Simulation summary

Formula; Space group; Method; Result
V3As2; P4/m; r2SCAN; "resistivity times mean free path along worst axis 47.4 ×10⁻¹⁶ Ω m²; spin polarisation of current 13 %"
Ta2Ag2SrO7; Immm; r2SCAN shifted to the HSE06 gap; "refractive index at 589 nm (along a) 2.17; refractive index at 589 nm (along b) 2.17; refractive index at 589 nm (along c) 2.30"
Ta4BTe5; C2/m; r2SCAN; "elastic constant (C11) 78.1 GPa; elastic constant (C12) 12.6 GPa; elastic constant (C13) 25.4 GPa; elastic constant (C22) 155 GPa; elastic constant (C23) 43.8 GPa; elastic constant (C33) 137 GPa"
Ga4Ir3NiCa2; P-4m2; r2SCAN; "unscreened plasma energy of free electrons 4.04 eV; least unscreened plasma energy over polarisations 3.36 eV; lowest plasmon 14.14 eV; plasmonic quality −ε1/ε2 at 633 nm 0.38; sunlight absorbed by an opaque piece 36 %; daylight through a 10 nm film 24 %"